Simulation summary

crystal	system	theory	remark	core-level Br 3d5/2 binding energy (from the vacuum level of the adsorbate-free surface, calibrated to one measured line) [eV]
hydroxylated anatase TiO2(001) at a terminal OH coverage of 4.7 nm⁻²	Br atom (in Br3Ti; bonded to Ti; one of 2 alike) of the adsorbed product of the step O-H* + TiBr4 → O-TiBr3* + HBr, coverage 0.78 per nm²	PBEsol ΔSCF on r2SCAN+rVV10 geometries	its lab check passed, but had no case like this; the real surface's full reconstruction is left out; the product may have lower forms	74.00
amorphous SiO2 bearing 2.1 trimethylsiloxy (OSiMe3) groups and 2.1 OH per nm²	Br atom (bonded to Hf; Br-Hf 2.50 Å; one of 2 alike) of intact adsorbed HfBr4, coverage 0.69 per nm²	HSE06 ΔSCF on r2SCAN+rVV10 geometries	its lab check passed, but had no case like this; one small patch, and a learned potential made the glass; the surface is metastable, as it has a lower form	73.76
clean (-111) face of ZrO2 in the monoclinic phase	Br atom (bonded to 2 Zr of the surface) of reacted Br2 (split into Br (on Zr) and Br (on O and Zr)), coverage 0.75 per nm²	PBEsol ΔSCF on r2SCAN+rVV10 geometries	its lab check passed, but had no case like this; other products may be lower	73.58